With TASK, we obtain for In on P's site near the interface of Al2O3 on In-terminated InP(001) (7.8 Å into the InP from interface 2, the lower cation-terminated (001) face of InP against Al2O3, at a site bonded to 4 In) (remark: one site in one model; one charge is only metastable; includes a wider rearrangement of the stack; the same calculation in HSE06 missed its lab check) a defect transition level (+3/+2) above EV of InP of -0.21 eV. Calculations on the etch step (*N)Si(OH)3 + H2O(g) + H2O(g) → *NH + H2O(g) + Si(OH)4(g) (H2O breaking the last Si-N back bond, with a second H2O as the proton's relay; once the site has reacted with 2 H2O) on amorphous Si3N4 with NH2 and NH surface densities of 4.3 and 4.3 nm⁻² (four-coordinate Si site, Si-O = 1.63/1.64/1.64 Å and Si-N = 1.71 Å in the initial state, 1.71 Å bond dissociates, 1.16 nm² periodic cell) with transition-state theory on r²SCAN+rVV10 (remark: this method missed its lab check on barriers; its edge-sharing tetrahedra may be unusually reactive; one patch of a glass that a learned potential made; one site of one small amorphous model; the surface is metastable, as it has a lower form) yield a log₁₀ of the surface reaction rate constant k (s⁻¹) from the adsorbed state at 25 °C of -16.5, a log₁₀ of the surface reaction rate constant k (s⁻¹) from the adsorbed state at 250 °C of -4.7 and a log₁₀ of the surface reaction rate constant k (s⁻¹) from the adsorbed state at 600 °C of 1.6.